vdW-DF2 predicts that dicobalt hexacarbonyl tert-butylacetylene adsorbed on bare W(110) (coverage 0.67 per nm², intact) (remark: partly dissociated, with a bond stretched by over 18%) has a shortest bond from adsorbate C to surface W of 2.12 Å.